Computed values

Formula, Space group, System, Theory, ε∞ (AMSET input)
ordered CdTe0.5Se0.5, P-4m2, "temperature: 300, bands: hse06, carriers: electrons, doping: 19", perturbation theory (r2SCAN), 7.1